Simulation summary

Cu substituting for Fe (next to 6 Ga and 3 U) in U3Fe2PtGa3 (space group P3) (1 in 6) was studied in GGA-PBEsol (remark: doubtful), where its substitution energy equals 0.40 eV. Within HSE06, Ag substituting for Rh (site 1 of 2) in La8Rh5Co (space group I-4) (1 in 10) is found to have a substitution energy of 1.32 eV. Within r²SCAN, Ba_La in magnesium lanthanum iridium germanide (MgLaIr2Ge2) (space group P-3m1) (1 out of 6) (remark: doubtful) is found to have a substitution energy of 1.27 eV. Rb_Cs in Cs2HfBrI5 (space group I4mm) (1 out of 8) was studied in HSE06 (remark: doubtful: it includes the strain energy of another functional's geometry), where its substitution energy equals 0.26 eV.